{"formula": "Cu2GaBS4", "sg": "Pna21", "case": "temperature: 300", "xc": "Boltzmann equation in r²SCAN", "directionally averaged lattice contribution to the thermal conductivity at 300 K (DFT, r2SCAN) [W m-1 K-1]": 6.74, "κ_lat along the lowest-conductivity axis (T = 300 K, BTE, r²SCAN) [W m-1 K-1]": 5.97, "lattice thermal conductivity anisotropy ratio κ_max/κ_min at 300 K (BTE, r2SCAN)": 1.29, "mean phonon Γ/ω (r2SCAN, 300 K) [%]": 2.1, "coherence fraction κC/(κP + κC) at 300 K from r2SCAN BTE calculations [%]": 2.74}